First-principles data

| crystal | system | functional | remark | result |
|---|---|---|---|---|
| amorphous In-Ga-Zn oxide (In:Ga:Zn = 2:2:1) | O atom (of a hydroxyl; neighbours In at 2.32 Å (which has 6 O), In at 2.34 Å (5 O), In at 2.35 Å (6 O); H at 0.989 Å; 0.99 Å from the defect) at interstitial H (charge +1; as a hydroxyl; nearest metals In at 2.7 Å, Zn at 2.9 Å, In at 3.0 Å, Zn at 3.0 Å and In at 3.0 Å) | r2SCAN with a full core hole | such values missed their lab check; a learned potential made the glass; includes a lasting rearrangement of the glass | O K-edge XAS onset shift vs. the same atom in the defect-free structure 1.23 eV; O K-edge XAS centroid shift vs. the same atom in the defect-free structure 1.06 eV |
| single In adatom at an A step (with a square microfacet) of Ir(111) | - | transition-state theory on r2SCAN+rVV10 | this method missed its lab check on barriers; only a scale, as the barrier is under 3 kT | terrace diffusion hop rate per path at 25 °C 6.4e+10 s⁻¹; terrace diffusion hop rate per path at 100 °C 1.1e+11 s⁻¹; terrace diffusion hop rate per path at 250 °C 2.1e+11 s⁻¹; terrace diffusion hop rate per path at 400 °C 3e+11 s⁻¹ |